Relaxed structures from a DFT study of Al(CH3CH(CH2)CH3)3 adsorbed on Al/Cu-terminated θ-CuAl2(101)

They can include metastable forms and reference structures, such as a clean host or a free molecule. Learned potentials proposed many of the starting structures, and made any amorphous part.

A slab (Al65C12Cu32H27), relaxed in rev-vdW-DF2 with the first 40 atoms held:
136
Lattice="14.366 0 0 -5.9777 13.0633 0 0 0 25" pbc="T T F"
Al 4.841 0.175 6
Al 9.481 1.808 6
Al -0.245 3.441 6
Al 4.395 5.074 6
Al 9.035 6.707 6
Al -0.691 8.339 6
Al 3.949 9.972 6
Al 8.589 11.605 6
Cu 0.677 1.055 6.348
Cu 5.317 2.688 6.348
Cu 9.958 4.321 6.348
Cu 0.232 5.954 6.348
Cu 4.872 7.587 6.348
Cu 9.512 9.22 6.348
Cu -0.214 10.852 6.348
Cu 4.426 12.485 6.348
Al 12.49 0.901 6.696
Al 2.764 2.534 6.696
Al 7.404 4.167 6.696
Al -2.322 5.8 6.696
Al 2.318 7.433 6.696
Al 6.958 9.066 6.696
Al -2.768 10.699 6.696
Al 1.872 12.332 6.696
Al 7.045 1.556 7.896
Al 11.685 3.189 7.896
Al 1.959 4.822 7.896
Al 6.599 6.455 7.896
Al -3.127 8.088 7.896
Al 1.513 9.721 7.896
Al 6.153 11.353 7.896
Al -3.573 12.986 7.896
Cu 4.492 1.402 8.244
Cu 9.132 3.035 8.244
Cu -0.594 4.668 8.244
Cu 4.046 6.301 8.244
Cu 8.686 7.934 8.244
Cu -1.04 9.567 8.244
Cu 3.6 11.2 8.244
Cu 8.24 12.833 8.244
Al 10.031 0.651 8.578
Al 0.302 2.276 8.586
Al 4.945 3.91 8.593
Al 9.595 5.543 8.582
Al -0.147 7.174 8.593
Al 4.479 8.818 8.586
Al 9.143 10.439 8.582
Al -0.567 12.065 8.614
Al 12.466 0.854 9.748
Al 7.392 4.131 9.745
Al 2.298 7.366 9.739
Al 2.743 2.478 9.757
Al -2.343 5.745 9.767
Al 6.936 9.012 9.756
Al -2.796 10.639 9.767
Al 1.871 12.316 9.779
Cu 3.628 0.089 10.142
Cu 8.268 1.74 10.141
Cu -1.458 3.358 10.146
Cu 3.178 4.986 10.142
Cu 7.833 6.626 10.144
Cu 7.377 11.519 10.14
Cu -1.905 8.259 10.153
Cu 2.726 9.922 10.204
Al 5.721 1.528 10.486
Al 10.351 3.157 10.515
Al 0.634 4.769 10.495
Al 5.285 6.391 10.494
Al 9.908 8.056 10.507
Al 0.188 9.682 10.526
Al 4.822 11.326 10.52
Al -4.907 12.939 10.501
Al 4.475 8.723 11.549
Al 9.956 0.579 11.637
Al 4.858 3.855 11.645
Al -0.229 7.08 11.633
Al -0.647 12.038 11.622
Al 0.215 2.196 11.66
Al 9.507 5.473 11.663
Al 9.063 10.377 11.658
Cu 12.063 1.976 12.027
Cu 2.33 3.575 12.026
Cu 6.977 5.26 12.033
Cu -2.755 6.87 12.038
Cu 1.906 8.412 11.978
Cu 6.546 10.141 12.031
Cu -3.185 11.765 12.034
Cu 7.435 0.415 12.083
Al 2.71 1.186 12.329
Al 7.389 2.886 12.292
Al 6.535 12.654 12.324
Al 12.04 4.482 12.352
Al 2.284 6.035 12.369
Al 6.963 7.751 12.351
Al -2.812 9.367 12.358
Al 1.902 11.099 12.357
H 2.239 9.069 14.071
C 2.298 10.183 14.108
H 10.297 1.776 14.279
H 4.313 2.311 14.322
H 3.378 10.388 14.251
H -0.456 10.553 14.307
Al 7.23 1.033 14.471
H -1.078 13.01 14.833
H 4.076 12.436 14.888
H -0.018 9.082 15.205
C 0.029 10.185 15.226
C 5.446 0.774 15.324
C 1.481 10.648 15.322
H 1.485 11.762 15.339
H 5.715 13.011 15.282
C 10.157 1.507 15.35
C 4.539 2.017 15.37
C 10.625 0.064 15.529
H 6.119 3.537 15.476
H 2.692 0.864 15.566
C 8.672 1.642 15.7
H 8.418 2.717 15.814
H 12.098 2.371 15.875
H 2.524 2.58 16.02
C 5.221 3.216 16.031
H 10.734 3.51 16.003
C 3.202 1.711 16.052
H 4.544 4.083 16.081
H -0.567 10.536 16.082
C 11.038 2.463 16.161
H 5.64 0.434 16.363
C 2.12 10.178 16.633
H 4.509 12.806 16.576
H 8.481 1.198 16.697
H 2.13 9.077 16.677
H 3.158 10.53 16.721
H 3.363 1.441 17.109
H 5.534 2.97 17.06
H 10.955 2.247 17.239
H 1.556 10.547 17.505

A slab (Al65C12Cu32H27), relaxed in rev-vdW-DF2 with the first 40 atoms held:
136
Lattice="14.366 0 0 -5.9777 13.0633 0 0 0 25" pbc="T T F"
Al 4.841 0.175 6
Al 9.481 1.808 6
Al -0.245 3.441 6
Al 4.395 5.074 6
Al 9.035 6.707 6
Al -0.691 8.339 6
Al 3.949 9.972 6
Al 8.589 11.605 6
Cu 0.677 1.055 6.348
Cu 5.317 2.688 6.348
Cu 9.958 4.321 6.348
Cu 0.232 5.954 6.348
Cu 4.872 7.587 6.348
Cu 9.512 9.22 6.348
Cu -0.214 10.852 6.348
Cu 4.426 12.485 6.348
Al 12.49 0.901 6.696
Al 2.764 2.534 6.696
Al 7.404 4.167 6.696
Al -2.322 5.8 6.696
Al 2.318 7.433 6.696
Al 6.958 9.066 6.696
Al -2.768 10.699 6.696
Al 1.872 12.332 6.696
Al 7.045 1.556 7.896
Al 11.685 3.189 7.896
Al 1.959 4.822 7.896
Al 6.599 6.455 7.896
Al -3.127 8.088 7.896
Al 1.513 9.721 7.896
Al 6.153 11.353 7.896
Al -3.573 12.986 7.896
Cu 4.492 1.402 8.244
Cu 9.132 3.035 8.244
Cu -0.594 4.668 8.244
Cu 4.046 6.301 8.244
Cu 8.686 7.934 8.244
Cu -1.04 9.567 8.244
Cu 3.6 11.2 8.244
Cu 8.24 12.833 8.244
Al 10.03 0.644 8.582
Al 0.308 2.28 8.578
Al 4.949 3.911 8.585
Al 9.585 5.542 8.583
Al -0.133 7.179 8.587
Al 4.506 8.811 8.59
Al 9.145 10.439 8.59
Al -0.578 12.074 8.587
Al 12.463 0.85 9.744
Al 7.382 4.123 9.746
Al -2.347 5.764 9.744
Al 2.743 2.494 9.754
Al 2.302 7.387 9.757
Al 6.939 9.018 9.766
Al -2.787 10.646 9.762
Al 1.854 12.28 9.762
Cu 8.275 1.725 10.139
Cu 7.833 6.632 10.146
Cu -1.892 8.262 10.147
Cu 3.643 0.099 10.151
Cu -1.454 3.372 10.153
Cu 3.19 4.987 10.163
Cu 2.746 9.893 10.151
Cu 7.385 11.526 10.151
Al 5.728 1.532 10.518
Al 10.35 3.17 10.504
Al 0.639 4.798 10.508
Al 5.277 6.425 10.514
Al 9.922 8.058 10.508
Al 0.193 9.694 10.511
Al 4.829 11.322 10.507
Al -4.89 12.938 10.51
Al 0.238 2.204 11.59
Al 4.902 3.849 11.639
Al 9.96 0.583 11.653
Al 9.524 5.485 11.658
Al -0.205 7.116 11.656
Al 4.436 8.745 11.658
Al 9.077 10.373 11.651
Al -0.646 12.015 11.659
Cu 7.438 0.35 12.032
Cu 12.059 1.978 12.004
Cu 7.002 5.252 12.025
Cu -2.736 6.883 12.03
Cu 1.903 8.515 12.037
Cu 6.542 10.147 12.038
Cu -3.173 11.771 12.025
Cu 2.345 3.602 12.061
Al 2.757 1.218 12.329
Al 7.474 2.871 12.32
Al 12.055 4.501 12.327
Al 2.338 6.128 12.335
Al 6.501 12.655 12.341
Al 6.97 7.756 12.354
Al -2.757 9.382 12.355
Al 1.884 11.023 12.352
H -5.528 13.036 14.046
H 4.839 3.987 14.061
H -0.011 4.759 14.129
H -0.746 3.154 14.252
H 4.651 1.649 14.814
Al 1.76 2.93 14.75
C -0.039 3.844 14.756
C 0.618 0.015 15.148
H -4.041 11.337 15.104
H 2.718 0.545 15.22
H 6.272 2.257 15.222
C 4.732 3.811 15.16
H 3 5.09 15.331
H 8.604 10.932 15.346
C 1.744 1.024 15.431
H 13.296 1.392 15.435
C 5.196 2.381 15.432
C 3.259 4.029 15.51
H 6.699 4.704 15.523
H -2.378 5.242 15.45
H 5.341 5.856 15.617
C -4.972 11.664 15.592
H 6.897 12.737 15.609
H 11.738 3.502 15.748
C 13.661 0.422 15.802
C 5.651 4.824 15.846
H -0.099 6.322 16.033
C 12.251 4.404 16.119
C -0.593 4.208 16.151
H 1.775 1.207 16.53
H 5.028 2.114 16.489
H 3.14 3.878 16.607
C 0.084 5.466 16.704
H -4.81 11.635 16.682
H -0.386 3.374 16.85
H 1.173 5.344 16.799
H 13.785 0.498 16.895
H 5.615 4.697 16.94
H 11.852 4.636 17.12
H -0.314 5.727 17.697

A slab (Al65C12Cu32H27), relaxed in rev-vdW-DF2 with the first 40 atoms held:
136
Lattice="14.366 0 0 -5.9777 13.0633 0 0 0 25" pbc="T T F"
Al 4.841 0.175 6
Al 9.481 1.808 6
Al -0.245 3.441 6
Al 4.395 5.074 6
Al 9.035 6.707 6
Al -0.691 8.339 6
Al 3.949 9.972 6
Al 8.589 11.605 6
Cu 0.677 1.055 6.348
Cu 5.317 2.688 6.348
Cu 9.958 4.321 6.348
Cu 0.232 5.954 6.348
Cu 4.872 7.587 6.348
Cu 9.512 9.22 6.348
Cu -0.214 10.852 6.348
Cu 4.426 12.485 6.348
Al 12.49 0.901 6.696
Al 2.764 2.534 6.696
Al 7.404 4.167 6.696
Al -2.322 5.8 6.696
Al 2.318 7.433 6.696
Al 6.958 9.066 6.696
Al -2.768 10.699 6.696
Al 1.872 12.332 6.696
Al 7.045 1.556 7.896
Al 11.685 3.189 7.896
Al 1.959 4.822 7.896
Al 6.599 6.455 7.896
Al -3.127 8.088 7.896
Al 1.513 9.721 7.896
Al 6.153 11.353 7.896
Al -3.573 12.986 7.896
Cu 4.492 1.402 8.244
Cu 9.132 3.035 8.244
Cu -0.594 4.668 8.244
Cu 4.046 6.301 8.244
Cu 8.686 7.934 8.244
Cu -1.04 9.567 8.244
Cu 3.6 11.2 8.244
Cu 8.24 12.833 8.244
Al 10.034 0.642 8.587
Al 0.313 2.275 8.598
Al 4.951 3.91 8.587
Al 9.588 5.544 8.587
Al -0.132 7.173 8.589
Al 4.504 8.809 8.586
Al 9.142 10.44 8.59
Al -0.572 12.079 8.584
Al 12.466 0.855 9.758
Al 2.755 2.482 9.763
Al 7.385 4.119 9.759
Al -2.343 5.745 9.758
Al 2.301 7.381 9.767
Al 6.937 9.016 9.759
Al -2.789 10.671 9.758
Al 1.855 12.281 9.765
Cu 3.64 0.097 10.139
Cu 8.277 1.727 10.147
Cu 3.189 4.992 10.148
Cu -1.893 8.261 10.147
Cu -1.448 3.358 10.152
Cu 7.827 6.628 10.15
Cu 2.745 9.892 10.15
Cu 7.387 11.532 10.159
Al 5.725 1.522 10.515
Al 10.363 3.158 10.512
Al 0.641 4.781 10.507
Al 5.273 6.429 10.511
Al 9.912 8.051 10.501
Al 0.193 9.692 10.516
Al 4.827 11.328 10.509
Al -4.885 12.959 10.505
Al 4.885 3.846 11.637
Al 9.087 10.386 11.631
Al 9.964 0.582 11.661
Al 0.239 2.21 11.673
Al 9.517 5.48 11.652
Al -0.205 7.106 11.65
Al 4.433 8.75 11.657
Al -0.651 12.014 11.653
Cu 7.435 0.346 12.039
Cu 12.072 1.983 12.039
Cu 2.354 3.594 12.026
Cu 6.985 5.247 12.035
Cu -2.74 6.876 12.018
Cu 1.903 8.506 12.038
Cu 6.542 10.142 12.026
Cu -3.159 11.808 12.07
Al 7.428 2.861 12.337
Al -2.779 9.402 12.294
Al 6.512 12.657 12.344
Al 2.759 1.2 12.387
Al 12.05 4.488 12.355
Al 2.311 6.105 12.356
Al 6.958 7.753 12.356
Al 1.881 11.017 12.359
H 4.753 2.016 14.02
H 8.664 12.451 14.104
H -2.702 9.35 14.566
H -0.253 8.933 14.715
H 9.177 10.864 14.665
H -0.898 11.267 14.816
Al -3.198 12.451 14.767
C -5.141 11.944 14.919
H 2.387 1.98 15.069
C 4.556 1.986 15.118
H 3.72 4.004 15.104
H 5.856 0.23 15.321
C 3.205 1.291 15.353
H 5.481 3.954 15.395
C -1.816 11.136 15.42
C -2.16 9.649 15.509
H 6.522 11.57 15.514
H 13.427 0.928 15.581
H 6.673 1.782 15.599
C 4.527 3.44 15.6
H -1.184 7.687 15.59
C -0.918 8.757 15.577
C 5.729 1.234 15.749
C 8.476 12.194 16.244
H 7.457 10.255 16.259
C 7.214 11.327 16.339
C -0.276 0.609 16.404
H 0.611 1.258 16.386
H -1.54 11.493 16.434
H 3.078 1.156 16.453
H -0.34 8.978 16.489
H -4.04 9.943 16.591
H 4.344 3.48 16.686
H -3.415 8.277 16.658
C -3.124 9.339 16.655
H 5.575 1.123 16.836
H -5.233 11.914 17.092
H 6.68 11.489 17.289
H 13.557 0.789 17.35
H -2.642 9.559 17.622

A slab (Al65C12Cu32H27), relaxed in rev-vdW-DF2 with the first 40 atoms held:
136
Lattice="14.366 0 0 -5.9777 13.0633 0 0 0 25" pbc="T T F"
Al 4.841 0.175 6
Al 9.481 1.808 6
Al -0.245 3.441 6
Al 4.395 5.074 6
Al 9.035 6.707 6
Al -0.691 8.339 6
Al 3.949 9.972 6
Al 8.589 11.605 6
Cu 0.677 1.055 6.348
Cu 5.317 2.688 6.348
Cu 9.958 4.321 6.348
Cu 0.232 5.954 6.348
Cu 4.872 7.587 6.348
Cu 9.512 9.22 6.348
Cu -0.214 10.852 6.348
Cu 4.426 12.485 6.348
Al 12.49 0.901 6.696
Al 2.764 2.534 6.696
Al 7.404 4.167 6.696
Al -2.322 5.8 6.696
Al 2.318 7.433 6.696
Al 6.958 9.066 6.696
Al -2.768 10.699 6.696
Al 1.872 12.332 6.696
Al 7.045 1.556 7.896
Al 11.685 3.189 7.896
Al 1.959 4.822 7.896
Al 6.599 6.455 7.896
Al -3.127 8.088 7.896
Al 1.513 9.721 7.896
Al 6.153 11.353 7.896
Al -3.573 12.986 7.896
Cu 4.492 1.402 8.244
Cu 9.132 3.035 8.244
Cu -0.594 4.668 8.244
Cu 4.046 6.301 8.244
Cu 8.686 7.934 8.244
Cu -1.04 9.567 8.244
Cu 3.6 11.2 8.244
Cu 8.24 12.833 8.244
Al 10.035 0.643 8.587
Al 0.313 2.275 8.598
Al 4.951 3.91 8.587
Al 9.588 5.544 8.587
Al -0.132 7.173 8.589
Al 4.504 8.809 8.586
Al 9.142 10.441 8.59
Al -0.572 12.079 8.584
Al 12.466 0.854 9.758
Al 2.755 2.482 9.762
Al 7.385 4.119 9.757
Al -2.343 5.745 9.758
Al 2.301 7.381 9.766
Al 6.937 9.017 9.759
Al -2.789 10.67 9.757
Al 1.855 12.281 9.764
Cu 3.641 0.098 10.138
Cu 8.277 1.727 10.147
Cu 3.189 4.993 10.148
Cu -1.893 8.262 10.147
Cu -1.447 3.358 10.152
Cu 7.827 6.628 10.15
Cu 2.744 9.892 10.15
Cu 7.387 11.532 10.159
Al 5.725 1.522 10.514
Al 10.363 3.158 10.512
Al 0.64 4.782 10.507
Al 5.273 6.429 10.511
Al 9.911 8.051 10.501
Al 0.193 9.693 10.516
Al 4.828 11.328 10.509
Al -4.885 12.959 10.505
Al 4.886 3.845 11.636
Al -0.206 7.106 11.65
Al 9.086 10.385 11.632
Al 9.964 0.582 11.661
Al 0.241 2.209 11.672
Al 9.517 5.479 11.652
Al 4.432 8.75 11.657
Al -0.651 12.015 11.654
Cu 7.436 0.346 12.038
Cu 12.072 1.983 12.039
Cu 2.354 3.595 12.024
Cu 6.985 5.247 12.035
Cu -2.74 6.876 12.018
Cu 1.903 8.506 12.037
Cu 6.541 10.143 12.026
Cu -3.159 11.807 12.066
Al 7.431 2.862 12.335
Al -2.78 9.402 12.294
Al 6.513 12.657 12.346
Al 2.765 1.202 12.382
Al 12.05 4.488 12.355
Al 2.311 6.106 12.355
Al 6.958 7.753 12.356
Al 1.883 11.017 12.357
H 4.792 2.017 14.008
H -5.68 12.459 14.115
H -2.664 9.353 14.564
H -0.214 8.943 14.706
H 9.206 10.872 14.672
H -0.865 11.277 14.801
Al -3.167 12.457 14.761
C -5.109 11.952 14.924
H 2.424 1.988 15.061
C 4.594 1.991 15.106
H 3.759 4.01 15.085
H 5.895 0.236 15.316
C 3.242 1.298 15.341
H 5.519 3.961 15.379
C -1.78 11.145 15.409
C -2.12 9.657 15.504
H 13.454 0.93 15.603
H 6.71 1.79 15.593
C 4.565 3.447 15.583
H -1.137 7.698 15.591
C -0.875 8.77 15.572
H 6.564 11.564 15.556
C 5.766 1.241 15.742
H 7.517 10.259 16.296
C 8.523 12.204 16.258
C -0.235 0.618 16.417
H 3.116 1.16 16.441
H 0.648 1.271 16.383
C 7.268 11.329 16.373
H -1.501 11.506 16.421
H -0.294 8.997 16.482
H -3.999 9.947 16.591
H 4.38 3.49 16.669
H -3.364 8.285 16.664
C -3.079 9.348 16.655
H 5.609 1.132 16.828
H -5.173 11.931 17.099
H 6.745 11.493 17.329
H 13.612 0.799 17.371
H -2.595 9.575 17.619
